crystal & space group & system & functional & remark & highest-frequency Γ mode without LO–TO splitting [cm^-1] \\
\hline
Au$_{3}$In & Pm$\bar{3}$m & - & r2SCAN & without LO-TO splitting & 130 \\
RhGa & Pm$\bar{3}$m & in the unit cell of CoGa & r2SCAN & without LO-TO splitting & 282 \\